Calculated properties

HSE predicts that MoC in P63/mmc has a formation energy from the elements of 0.02 eV atom⁻¹. Experimentally, MoC (phase not stated) has a formation enthalpy of -28.5 kJ/mol, or -0.148 eV/atom (298.15 K). PET-MAD-S 1.6 (machine-learned potential) predicts that Mo₁₃Zr₃ in Amm2, #38 has a formation energy from the elements of 0.01 eV atom⁻¹. SevenNet-0 (machine-learned potential) predicts that Cu2Co8In5Ga in I4/mmm has a formation energy from the elements of 0.14 eV atom⁻¹. HSE predicts that InGa₆P₆Sb in R3m, #160 (remark: doubtful: it includes the strain energy of another functional's geometry) has a formation energy from the elements of -0.39 eV atom⁻¹. r²SCAN gives Fe₃ScCa₂O₈ in Cm, #8 a formation energy from the elements of -2.48 eV atom⁻¹. r²SCAN gives Bi₂NiRuHf₂ in I4̄2d, #122 a formation energy from the elements of -0.43 eV atom⁻¹. SCAN+rVV10 predicts that Na2PbI4 in Imma (Imma order with 62% unlike pairs) (remark: doubtful: it includes the strain energy of another functional's geometry) has a formation energy from the elements of -1.26 eV atom⁻¹. optB86b-vdW predicts that GaLi₂Ca in Fm3̄m, #225 has a formation energy from the elements of -0.23 eV atom⁻¹. WC predicts that Pt2GeSi in Pmc21 (remark: doubtful: it includes the strain energy of another functional's geometry) has a formation energy from the elements of -0.60 eV atom⁻¹. r²SCAN predicts that K₂O (dipotassium monoxide) in P4₂/mnm, #136 has a formation energy from the elements of -1.12 eV atom⁻¹. As measured, K2O (cubic, Fm-3m) has a formation enthalpy of -1.255 eV/atom (298.15 K). MS2 gives AuCaO₂ in Cmmm, #65 (remark: doubtful: it includes the strain energy of another functional's geometry) a formation energy from the elements of -1.60 eV atom⁻¹. HSE predicts that Mg2AgF5 in Cmcm has a formation energy from the elements of -3.01 eV atom⁻¹. SCAN gives Cu₅Si (pentacopper silicide) in P6̄2m, #189 (remark: doubtful: it includes the strain energy of another functional's geometry) a formation energy from the elements of -0.06 eV atom⁻¹. GGA-PBEsol predicts that GaFe₄V₃ in Pmmm, #47 has a formation energy from the elements of -0.25 eV atom⁻¹. RPA@r2SCAN predicts that ZrSrSb₂ in R3̄m, #166 has a formation energy from the elements of -0.95 eV atom⁻¹. HSE06+D3(BJ) gives W₂TiS₂Se₄ in P3m1, #156 (remark: doubtful: it includes the strain energy of another functional's geometry) a formation energy from the elements of -0.86 eV atom⁻¹. optPBE-vdW predicts that VZrSe₄ in P2/m, #10 (remark: doubtful: it includes the strain energy of another functional's geometry) has a formation energy from the elements of -0.99 eV atom⁻¹. RPA@r2SCAN gives RhBaO₆Cl in P312, #149 a formation energy from the elements of -0.63 eV atom⁻¹. PET-MAD-S 1.6 (machine-learned potential) predicts that Hg₄Cd₂S₃Se₃ in Cm, #8 has a formation energy from the elements of -0.42 eV atom⁻¹. MACE-MPA-0 (machine-learned potential) predicts that Au₂LuO₄ in I4₁/a, #88 has a formation energy from the elements of -1.49 eV atom⁻¹. RPA@r2SCAN gives HfTiAg in P4/mmm a formation energy from the elements of -0.06 eV atom⁻¹. MACE-MPA-0 (machine-learned potential) predicts that Y₂Zn₃O₆ in R3m, #160 has a formation energy from the elements of -2.39 eV atom⁻¹. HSE predicts that Ni5S in C2/m (remark: doubtful: a missing or small moment may come from starting with too little spin, or none) has a formation energy from the elements of 0.06 eV atom⁻¹. GGA-PBEsol gives LiGaS₂ (lithium gallium disulfide) in I4̄2d, #122 a formation energy from the elements of -1.04 eV atom⁻¹. GGA-PBEsol gives Mo₂Nb₄C₃ in P3m1, #156 a formation energy from the elements of -0.44 eV atom⁻¹. GGA-PBEsol predicts that GaAg₂BSe₄ in Aem2, #39 has a formation energy from the elements of -0.20 eV atom⁻¹. OFR2 gives ordered In₂.₅Al₀.₅N₂P in P3m1, #156 (remark: doubtful: it includes the strain energy of another functional's geometry) a formation energy from the elements of -0.18 eV atom⁻¹. LDA predicts that MnMgGe in P4/nmm, #129 (remark: doubtful: it includes the strain energy of another functional's geometry) has a formation energy from the elements of -0.18 eV atom⁻¹. GGA-PBEsol predicts that Ga₂Nb₃ in P4/mbm, #127 has a formation energy from the elements of -0.39 eV atom⁻¹. SevenNet-l3i5 (machine-learned potential) predicts that Nb₄PbSrO₁₂ in P2/m, #10 has a formation energy from the elements of -2.51 eV atom⁻¹. r²SCAN predicts that Ag₂SrTe₂ in C2/c, #15 has a formation energy from the elements of -0.81 eV atom⁻¹. SevenNet-l3i5 (machine-learned potential) predicts that SnMn3STe3 in P3m1 has a formation energy from the elements of -0.16 eV atom⁻¹.